* Si-I, Au-Te pair (Au_Si–Te_Si), charge 0, spin 1/2, about Cs symmetry, nucleus: Si with 4 Si at 2.32 to 2.36 Å, 3.84 Å from the atom with the most spin, mean of 2 alike: DD-PBE0 on HSE06 geometries local spin population from Voronoi analysis 0.019 electrons
* gaseous Hf(NMe2)3(OSiH3)⁺, doublet, cation of: tris(dimethylamido)(siloxo)hafnium: ωB97X-D3(BJ) charge on the Hf atom from Hirshfeld population analysis (HPA) 0.82 e, minimum q_Hirshfeld among the NMe₂ ligands -0.03 e, most positive Hirshfeld fragment charge of a dimethylamido (NMe2) ligand 0.41 e, Hirshfeld partial charge on the silyloxy group -0.21 e, spin population (Hirshfeld) of the hafnium atom -0.01, lowest spin population on any dimethylamino ligand from Hirshfeld analysis 0.03
* bare (0001) surface of α-Al2O3, ordered monolayer of the phosphonic acid C6H2F5O3P (R-PO(OH)2 → RPO3H* + H*, R = pentafluorophenyl, H* on a surface anion), 3.41 molecules per nm², 2 per cell: rev-vdW-DF2 (remark: protons moved, so the layer isn't quite the equation's product; includes a rearrangement of the surface) average number of molecule–surface bonds 2 per molecule, average adsorbate–substrate bond length d(O–Al) 1.80 Å
* Si–H bond of the cluster SiH2(NH2)–H (hydrogen-rich nitride/polysilazane model) oxidized by aqueous H2O2, 3 further explicit waters, etchant at 1 mol/L, multistep oxidation: DLPNO-CCSD(T)/CBS//B3LYP-D4 plus ωB97M-V/SMD solvation (remark: this method missed its lab check; probably overstates the barrier, as another protonated group would leave first) Δ‡G at 25 °C (greatest increase from the reactants or any preceding local minimum) 82.3 kJ/mol, common logarithm of the transition-state theory (TST) rate per bond per second in 1 molar etchant at 25 °C -1.6
* an intermediate of the gas-phase protolysis Sc(Me-amd)Cp2 + HCl → ScCp2Cl + HMe-amd, singlet, whose only reacting bonds are the old Sc-N and the new H-N; HMe-amd: N,N'-dimethylacetamidine, Me-amd: N,N'-dimethylacetamidinate: ωB97X-D3(BJ) hydrogen–nitrogen distance for the bond that the reaction forms 1.10 Å, bond order (Mayer) of the H–N bond formed on going from reactants to products 0.67
* Ge dangling bond back-bonded to three Si atoms near the SiO2/relaxed Si0.75Ge0.25(001) interface, 0.5 Å into the Si0.75Ge0.25 from interface 2, total charge +1, reaction: Ge-H + H in a bond of the channel → bare Ge + H2: HISS (remark: one path at one site in one model; may include a change elsewhere in the stack; the same calculation in HSE06 missed its lab check) transition-state energy relative to an isolated neutral dangling bond, gas-phase H2 and a hole at the valence-band maximum of Si0.75Ge0.25 0.93 eV, product-state energy referenced to the neutral dangling bond alone, gaseous H2 and a hole at the valence band edge of Si0.75Ge0.25 0.12 eV
* the gas-phase reaction HfCpCl3 + HOSiH2OSiH2OH → Hf(OSiH2OSiH2OH)CpCl2 + HCl, second reactant: a molecular model of a pair of neighbouring silanols; surface modeled: silica: ωB97X-D3(BJ) (remark: the new group bends back onto the metal, which a surface may not allow) reaction entropy ΔSr (298 K, 1 bar) -71.1 J/(mol K), ΔZPE_rxn -8.0 kJ/mol
* C on N's site with added H near the interface of Al2O3 on GaN(0001), 4.1 Å into the GaN from interface 1, the Ga face, (0001), of GaN against Al2O3: hybrid DFT (HSE06) (remark: one site in one model; not checked against measurements) ΔE_rxn for passivation at EF = (EC + EV)/2 of GaN (molecular H2 reservoir, negative = exothermic) -0.24 eV